Computed values

Within r²SCAN+rVV10, monoclinic (P21/c) ZrO2 with B on 12.5% of the cation sites and compensating vacancies on 3.12% of the O sites (stress-free, one quasi-random Zr28B4O62 cell) is found to have a mean BEC of B of 2.59 e, a mean BEC of Zr of 5.20 e and a mean BEC of O of -2.52 e.

Within RPBE, Vac_Ru-mediated Pd_Ru diffusion in hcp ruthenium in P6₃/mmc (path: the lowest for long-range travel) (remark: a rival form or path lies close; the same calculation in PBEsol missed its lab check) is found to have an activation volume for migration (positive when the barrier increases with pressure) of 2.7 Å³, a rate of change of the diffusion barrier with equibiaxial tensile strain in the (001) plane of -76 meV/%, a lowest (signed) strain coefficient of the migration energy among orientations, under uniaxial tension along [100] of -52 meV/% and a maximum strain derivative of the migration barrier over orientations, uniaxial stress along [100] (tensile strain positive) of 20 meV/%.

aqueous Si-O scission with H₂O₂ as the etching species (no O-O cleavage, Si(OSiH₃)₂F-OSiH₃ cluster for SiO₂) (associative pathway, 3 additional explicit waters, etchant concentration 1 mol/L) was studied in r²SCAN-D4/SMD//B3LYP-D4 (remark: this method missed its lab check; in ωB97M-V/SMD it lies below a neighboring minimum, so is no barrier from that side), where its ΔG_TS1 referenced to the separate reactants (Si–O bond making and H transfer, T = 25 °C) equals 44.0 kJ mol⁻¹.

A Ga atom (neighbours O at 1.80, 1.83, 1.87 and 1.91 Å; nearest metal In at 2.93 Å) in amorphous oxide with a metal composition of In:Ga:Zn = 4:2:3 (no defects, quench #6) was studied in HSE06 ΔSCF on r²SCAN geometries (remark: not checked against measurements; a learned potential made the glass), where its ΔBE(Ga 2p) relative to the Ga mean in the defect-free film equals 0.10 eV.

Within LAK on r²SCAN geometries, an O atom (bonded to 3 In and 1 Ga; 3.56 Å from the defect) at interstitial H (charge -1; as a hydroxyl; nearest metals Ga at 2.4 Å, In at 2.5 Å, Zn at 2.6 Å, In at 2.7 Å and Zn at 2.7 Å) in InGaZnO₄ (amorphous, quench rate = 270 K/ps) (remark: such values missed their lab check; a learned potential made the glass; it may ionize in a larger cell; metals trap two of the electrons, and in HSE06 such forms are almost never as stable as charge +1; includes a lasting rearrangement of the glass) is found to have a nuclear quadrupole coupling constant C_Q of ¹⁷O of -2.75 MHz.

Within HSE06, the Σ13 (431)[-111] symmetric tilt grain boundary in rock-salt MgO (remark: not checked against measurements) is found to have a work of separation per unit area of 1.61 J/m2.

Within PBEsol, diffusion of the Al vacancy along the metastable form of the coincidence interface of Al3Sc(111) with N-terminated wurtzite AlN(000-1) (4:13 coincidence cell, rotation angle 13.9°, AlN strained by 3.2% and 3.2%) (remark: the same calculation in r2SCAN missed its lab check; an idealized interface; the clean interface may be only metastable) is found to have a migration energy along [10-1] of 1.46 eV, a migration energy along [-12-1] of 1.46 eV, a lowest-direction migration energy relative to bulk of 0.47 eV and a migration barrier in the easiest direction minus the bulk's, plus the segregation energy of -0.69 eV.

the reaction TeCl(NCO)(g) + e⁻ → TeCl⁻(g) + NCO(g) was studied in PBE0-D3(BJ)//ωB97X-D3(BJ) (remark: not checked against measurements), where its 0 K thermochemical threshold energy equals 0.23 eV.

Within rev-vdW-DF2//r²SCAN+rVV10, the reaction PH* → P* + H* (decomposition of an adsorbed fragment; the group's H moves to a surface Si atom that is two bonds from its site) bridging the two atoms of one dimer (Si and Si) on otherwise clean Si₀.₅Ge₀.₅(001)-(2×1) coherently strained to Si (−2.0% strain) (lateral cell area of 2.36 nm²) (remark: r2SCAN+rVV10 missed its lab check on barriers; one random arrangement of the alloy; the path was followed in a higher electronic state) is found to have a barrier height of 0.97 eV and a reverse barrier of 0.89 eV.

Interstitial Pt in rutile tin dioxide in P4₂/mnm was studied in DD-RSH-CAM (remark: a lower state may be missing; a charge may not be stable; this method missed its lab check on levels), where its zero-phonon transition energy for hole capture by the q = +3 defect equals 2.41 eV, its relaxation energy E_rel (hole capture, initial charge +3) equals 1.87 eV, its ⟨ħω⟩ (h⁺ capture, initial q = +3) equals 53 meV, its lower bound on the electron–phonon coupling strength (Huang–Rhys S) for hole capture at defect charge +3 equals 35.2 and its classical hole capture barrier (q = +3) equals 0.04 eV.

Bis(tert-butylimido)bis(dimethylamido)molybdenum adsorbed on a full inhibitor layer of butanethiol (bound by BuSH → C4H9S* + ½ H2; 5.9 per nm²), less one molecule per cell, on clean Mo(110) (lateral cell area 1.54 nm², under 10 Pa of gas) was studied in transition-state theory on r²SCAN+rVV10 (remark: not checked against measurements; its electronic state is in doubt; with estimated vibrations), where its log10 of the equilibrium site occupancy (fraction of sites) by the intact molecule at 250 °C, neglecting reactions equals -9.9.

breakdown of CCCCC already adsorbed on rhodium (111) into CCCC* and adsorbed C was studied in RPBE//rev-vdW-DF2 (remark: not checked against measurements), where its ΔrE for separately adsorbed species equals -0.21 eV.

Within HSE06, La at the Zr position in monoclinic zirconia (q = +2, S = 3/2, approximately C1 symmetry) (remark: a lower, rearranged state exists) is found to have a total net spin on lanthanum atoms of 0.04 electrons, a total net spin on oxygen atoms of 3.08 electrons and a total net spin on zirconium atoms of -0.12 electrons.

Within r²SCAN ΔSCF on r²SCAN+rVV10 geometries, a Ta atom (bonded to 5 F, and to O of the surface) of intact adsorbed TaF5 on α-cristobalite SiO₂(101) with 4.9 Q³ silanols/nm² (0.61 nm⁻² coverage) (remark: not checked against measurements; less sure, as electrons probably drifted into a level that the hole pulls down; less sure for a transition metal in a compound) is found to have a shift in Ta 4f7/2 core ionisation energy relative to tantalum attached to 5 F in TaF₅ gas of -1.32 eV and a Ta 4f7/2 BE shift due to final-state effects, referenced to Ta with 5 bonded F neighbors in TaF₅ vapor of -0.93 eV.

CH₃NH* → CH₃N* + H* on the Al-terminated Al₃Ta(110) surface was studied in rev-vdW-DF2, where its TS N···H distance (bond cleavage) equals 1.47 Å, its magnitude of the imaginary vibrational wavenumber at the saddle point, slab kept rigid equals 1402 cm^-1, its net Bader charge of the adsorbate at the transition state equals -1.43 e and its zero-point energy correction to the forward activation energy equals -0.23 eV.

gas-phase LaH₂(OH) fragmenting into LaH(OH) and atomic hydrogen was studied in PBE0-D3(BJ)//ωB97X-D3(BJ) (remark: not checked against measurements), where its BDE(0 K) equals 2.72 eV.

the K–Ir pair (neutral atoms, isolated) (for the lowest-energy unrestricted determinant found) was studied in scalar-relativistic r²SCAN, where its ⟨S²⟩(R = 0.7 Å) equals 0.00, its ⟨S²⟩(R = 0.8 Å) equals 0.00, its ⟨S²⟩(R = 0.9 Å) equals 0.00, its ⟨S²⟩(R = 1 Å) equals 0.00, its ⟨S²⟩(R = 1.1 Å) equals 0.00 and its ⟨S²⟩(R = 1.2 Å) equals 0.00.

Within transition-state theory on optB88-vdW//r²SCAN+rVV10, the reaction Zr(NMe2)4 → C8H23N4Zr* + H* (by C-H scission; Zr(NMe2)4 = tetrakis(dimethylamido)zirconium) at a full inhibitor layer of bis(dimethylamino)dimethylsilane (bound by SiMe2(NMe2)2 → SiC4H12N* + C2H6N*; 1.3 per nm²) on bare W(110) (1.48 nm² cell, gas at 10 Pa) (remark: not checked against measurements; other bonds change too; with estimated vibrations) is found to have a log10 of the backward rate constant (s⁻¹) at 250 °C of 3.8.

Within B3LYP-D4/C-PCM, GeH₂(GeH₃)-OH in an aqueous medium (initial state, bond at the dash not yet attacked) is found to have a Ge–O distance to the leaving group of 1.837 Å.

the gas-phase reaction Sn(tBu)(NMe2)3 → Sn(tBu)(NMe2)2 + NMe2 was studied in PBE0-D3(BJ) (remark: not checked against measurements), where its reaction enthalpy for bond cleavage at 298 K equals 223.0 kJ mol⁻¹ and its ΔS(298 K, 1 bar) for the reaction equals 200 J/(mol K).

polar orthorhombic (Pca21) HfO₂ with 75% Zr on the cation sites, the dopants filling adjacent cation planes in turn, normal to the a axis (homogeneous switching, Pca2_1 → Pbcm → Pca2_1 with O crossing the cation planes, stress-free Zr₂₄Hf₈O₆₄ cell) was studied in HSE06 on r²SCAN+rVV10 geometries, where its theoretical band gap (at the transition state) equals 5.6 eV.

Within r²SCAN, an additional H atom in a-Ta₂N (one simulation box, in the deepest energy well, surrounded by Ta at 1.90, 2.04 and 2.05 Å) (remark: a learned potential made the glass) is found to have a net Bader charge of the hydrogen atom of -0.56 e, an estimated partial volume per H atom of 1.1 Å³ and a maximum host-atom displacement d_max (found for tantalum) of 0.08 Å.

Within r²SCAN+rVV10, a single P atom adsorbed on graphene (remark: this method missed its lab check on barriers; functionals disagree on its spin) is found to have an activation energy for adatom hopping along the easiest direction of 0.002 eV.

the gas-phase ion-pair dissociation e⁻ + GeBr₂I → GeBrI⁺ + Br⁻ + e⁻ was studied in CCSD(T)//ωB97X-D3(BJ) (remark: not checked against measurements), where its 0 K thermochemical threshold energy equals 7.52 eV.

the Σ19 (116)[1-10] symmetric tilt grain boundary in rock-salt TiN was studied in RPBE (remark: not checked against measurements), where its work of separation per unit area equals 1.24 J/m2.

Within binary-encounter-Bethe (BEB) theory on Hartree-Fock orbitals with an ωB97M-V threshold, gaseous SnMe(NH2)3 (name: triamido(methyl)tin) (remark: not checked against measurements) is found to have a peak total electron-impact ionisation cross-section of 14.3 Å² and an electron energy at the peak of the ionisation cross section of 74 eV.

Within HSE06 on r²SCAN+rVV10 geometries, AlN, layered hexagonal, buckling suppressed by constraint, cation-site dopants Mg (12.5%) and Ti (12.5%) (fully relaxed, single Al₃₆Mg₆Ti₆N₄₈ SQS) (remark: not checked against measurements) is found to have an energy relative to the wurtzite phase of 98.2 meV per formula unit.

tetragonal (P42/nmc) ZrO2 with Ga on 12.5% of the cation sites and Ta on 12.5% of the cation sites (stress-free, one quasi-random Zr24Ga4Ta4O64 cell) was studied in PBEsol (remark: the same calculation in r2SCAN+rVV10 missed its lab check), where its total energy relative to the ferroelectric orthorhombic phase (Pca21) equals -16.7 meV per formula unit.

Within ωB97M-V//ωB97X-D3(BJ), gaseous B(vinyl)Cl (name: chloro(vinyl)boron) (remark: not checked against measurements) is found to have a first adiabatic ionization energy of 6.51 eV.

An ordered monolayer of the sulfonic acid C12H26O3S (R-SO3H → RSO3* + ½ H2, R = dodecyl) on bare Cu(100) (4.51 molecules per nm², 2 per cell) was studied in BEEF-vdW on rev-vdW-DF2 geometries (remark: not checked against measurements), where its energy change per molecule on reaction of the gas with the uncoated surface (negative if energy is released) equals -1.88 eV and its work function of the surface without the monolayer equals 4.73 eV.

the decomposition of adsorbed Mo(NH₃)Cl₅ to adsorbed MoCl₅ and NH₃ over the Mo/N-terminated (001) surface of β-Mo₂N was studied in rev-vdW-DF2 (remark: this method puts whole depositions too far uphill; the program warned about an electronic state), where its ΔrE for separately adsorbed species equals -2.00 eV.

A Si atom (bonded to 4 C at 1.78 to 1.89 Å; 2.6 Å from the defect's centre; 3.6 Å into the 4H-SiC from the interface at the C face (000-1) of 4H-SiC) at interstitial C (charge 0; spin moment 2 μB; 6.1 Å into the 4H-SiC from the interface at the C face (000-1) of 4H-SiC) in a stack of SiO₂ on the {0001} faces of 4H-SiC was studied in HSE06 ΔSCF (remark: atoms' shifts narrowly missed their lab check; one small model of the interface; the mean of any spin-split line; the frozen core made Si's shifts 12% too large in test molecules), where its ΔBE(Si 2p) vs. the interior average of defect-free 4H-SiC equals -0.34 eV.